- H2 adsorbed on the clean W(110) surface, adsorbed as the whole molecule, 0.88 per square nanometre: r²SCAN+rVV10 (remark: partly dissociated, with a bond stretched by over 18%; at best metastable, as a reacted form is lower in r2SCAN+rVV10) minimum H-W distance between adsorbate H and surface W 1.86 Å, largest H-H bond length change upon adsorption 0.155 Å